Computed values

Task: estimate the perturbation theory (r2SCAN) result for In2Ge2O7 in Fd-3m.
Answer: electronic permittivity, as AMSET was given it 4.3

Q: What does perturbation theory (r2SCAN) give for Hg$_{3}$BeTe$_{4}$ in I$\bar{4}$2m (temperature: 600, bands: hse06, carriers: holes, doping: 19)?
A: The electronic permittivity, as AMSET was given it is 11.6.